Simulation summary

With DFT-HSE06, we obtain for C<sub>8</sub>H<sub>9</sub>ClN<sub>4</sub>O in P-1 a theoretical direct gap E<sub>g</sub>^dir of 4.34 eV and a theoretical band gap including spin-orbit coupling of 4.34 eV.
With r2SCAN+U+rVV10, we obtain for FeMnCl<sub>4</sub> in C2/m a theoretical direct gap E<sub>g</sub>^dir of 2.71 eV.
With DFT-HSE06, we obtain for SrCaCo(PO4)2 in P-1 a theoretical direct gap E<sub>g</sub>^dir of 4.80 eV.
Calculations on ThSe2Br2 in C2/m with DFT-HSE06 yield a theoretical direct gap E<sub>g</sub>^dir of 2.33 eV, a theoretical band gap including spin-orbit coupling of 2.26 eV and a theoretical lowest direct bandgap including spin-orbit interaction of 2.30 eV.
With DFT-HSE06, we obtain for C<sub>16</sub>H<sub>20</sub>O in P2<sub>1</sub> a theoretical direct gap E<sub>g</sub>^dir of 5.29 eV and a theoretical band gap including spin-orbit coupling of 4.95 eV.
Calculations on Y8Cu7MgO20 in P1 with DFT-r2SCAN yield a theoretical direct gap E<sub>g</sub>^dir of 1.10 eV.
Calculations on PbGe<sub>3</sub>Br<sub>8</sub> in R-3m with DFT-HSE06 yield a theoretical direct gap E<sub>g</sub>^dir of 3.00 eV, a theoretical band gap including spin-orbit coupling of 2.87 eV and a theoretical lowest direct bandgap including spin-orbit interaction of 2.87 eV.
Calculations on SbI<sub>2</sub>F<sub>6</sub> in P-1 with r2SCAN+rVV10 yield a theoretical direct gap E<sub>g</sub>^dir of 0.62 eV and a theoretical band gap including spin-orbit coupling of 0.64 eV.
With DFT-HSE06, we obtain for InMgAg<sub>2</sub>F<sub>7</sub> weberite a theoretical direct gap E<sub>g</sub>^dir of 3.47 eV and a theoretical band gap including spin-orbit coupling of 3.38 eV.
Calculations on SnZnBa<sub>2</sub> in Fm-3m with DFT-HSE06 yield a theoretical direct gap E<sub>g</sub>^dir of 0.38 eV, a theoretical band gap including spin-orbit coupling of 0.12 eV and a theoretical lowest direct bandgap including spin-orbit interaction of 0.33 eV.
Calculations on NbOI3 in C2 with DFT-HSE06 yield a theoretical direct gap E<sub>g</sub>^dir of 1.57 eV, a theoretical band gap including spin-orbit coupling of 1.44 eV and a theoretical lowest direct bandgap including spin-orbit interaction of 1.49 eV.
Calculations on InCrSe3 in P21/m with DFT-HSE06 yield a theoretical direct gap E<sub>g</sub>^dir of 1.56 eV.
Calculations on CsCeSnS4 in P21/m with r2SCAN+rVV10 yield a theoretical direct gap E<sub>g</sub>^dir of 0.99 eV and a theoretical band gap including spin-orbit coupling of 0.95 eV.
With r2SCAN+rVV10, we obtain for ThSrNa<sub>2</sub>Te<sub>4</sub> in P2/m a theoretical direct gap E<sub>g</sub>^dir of 1.64 eV and a theoretical band gap including spin-orbit coupling of 1.41 eV.
Calculations on Mn<sub>3</sub>Tl<sub>2</sub>Cl<sub>8</sub> in C2/m with DFT-HSE06 yield a theoretical direct gap E<sub>g</sub>^dir of 4.82 eV and a theoretical band gap including spin-orbit coupling of 4.48 eV.
Calculations on PuZn<sub>2</sub>KCl<sub>8</sub> in R-3 with r2SCAN+rVV10 yield a theoretical direct gap E<sub>g</sub>^dir of 1.07 eV and a theoretical band gap including spin-orbit coupling of 0.93 eV.